At the DFT-r2SCAN level, a Zn atom (bonded to 4 O; 2.39 Å from the defect) at interstitial H (charge +1; as a hydroxyl; nearest metals Zn at 2.4 Å, Zn at 2.5 Å, Zn at 2.6 Å, Zn at 2.6 Å and Ga at 2.8 Å) in amorphous Ga-Zn-O with Ga:Zn = 1:5 (remark: not checked against measurements; a learned potential made the glass; without the cell's charged background, about 0.2 eV higher per unit of positive charge; with the core hole its sign may differ) shows an initial-state Zn 1s core-level binding energy shift relative to the Zn average in the defect-free film of -0.02 eV and an initial-state chemical shift of the Zn 1s XPS binding energy from the same atom's defect-free value of 0.16 eV. According to r2SCAN+rVV10//rev-vdW-DF2, the dissociation of adsorbed CH3CH into adsorbed CH3C and H on the Si/Ti-terminated Ti5Si3(0001) surface (remark: the same calculation in rev-vdW-DF2 missed its lab check; run without spin, with rev-vdW-DF2's change with spin added; the program warned about an electronic state) has an activation energy from the adsorbed reactant of 0.50 eV. According to DFT-r2SCAN, a Zn atom (bonded to 4 O; 3.92 Å from the defect) at an O vacancy with one H 3.2 Å away (charge -1; as H on metal; the missing O was bonded to 4 Zn; the metals nearest to the vacant site are Zn at 1.5 Å, Zn at 1.6 Å, Zn at 2.0 Å, Zn at 2.7 Å and Zn at 3.2 Å) in amorphous In-Zn-O with In:Zn = 1:3 (remark: such values missed their lab check; a learned potential made the glass; it may ionize in a larger cell; metals trap two of the electrons, and in HSE06 such forms are almost never as stable as charge +1) has a ⁶⁷Zn quadrupolar coupling constant C_Q of 19.1 MHz and a quadrupolar asymmetry of 0.35. At the r2SCAN-D4//ωB97X-D3(BJ) level, the gas-phase dissociative ionization e⁻ + YCp2H → YCp2 + H⁺ + 2 e⁻ (remark: not checked against measurements) shows a thermodynamic threshold (T = 0 K) of 16.69 eV.